Calculated properties

Within r²SCAN, KLiHgGe [P21/m] is found to have a magnetic moment per atom of 0.00 μB/atom.
Within r²SCAN, cubic MgCr₂S₄ [Fd3̄m] is found to have a bulk modulus K of 88 GPa.
orthorhombic Cu₅InSe₄ [Pmc2₁] was studied in r2SCAN+rVV10, where its atomic volume equals 19.4 Å³ per atom.
NaCl-type LaAs was studied in the RPA on formation and cohesion (on r2SCAN's orbitals) (remark: from grey As), where its ΔE_f^RPA equals -1.67 eV atom⁻¹. As measured, it has a formation enthalpy of -73 kcal/mol (NaCl structure).
Within r2SCAN+rVV10, the (101̄) surface plane of monoclinic SnTeSe [P2₁/m] is found to have an E_vac − E_F of 4.74 eV.
monoclinic Be₂SiO₄ [P2₁/m] was studied in r²SCAN, where its theoretical density equals 2.83 g/cm³ and its atomization energy per atom equals 6.28 eV atom⁻¹. As measured, Be2SiO4 (phenakite, R-3) has a density of 3 g/cm³ (natural, approximate).
orthorhombic Mg₂PdO₄ [Imma] was studied in r²SCAN, where its theoretical density equals 4.77 g/cm³, its formation energy ΔE_cp relative to the most competing phases equals 17 meV/atom and its atomization energy per atom equals 4.63 eV atom⁻¹.
orthorhombic ZnRu₂O₅ [Cmcm] was studied in r²SCAN, where its magnetic moment per atom equals 0.00 μB/atom.
Within r2SCAN+U, tetragonal Mn₂Cr₃O₁₀ [P4₂/mnm] (remark: the magnetic order is undecided) is found to have a maximum atomic magnetic moment μ_max of 2.57 Bohr magnetons, a magnetisation μ_0M of 0.00 T, an absolute value of the spin polarization at E_F of 0.00 % and a FM stabilisation energy against the most favourable competing order of -1.6 meV per magnetic atom.
Within r2SCAN+U, monoclinic InTiIrO₅ [Cc] is found to have a theoretical bandgap of 1.43 eV.
Within r²SCAN, monoclinic SnGe₇P₁₆ [Pm] is found to have a theoretical density of 3.36 g/cm³ and an atomization energy per atom of 3.52 eV atom⁻¹.
monoclinic CaMnBeP₂ [P2₁/c] was studied in r²SCAN, where its atomic volume equals 17.7 Å³ per atom.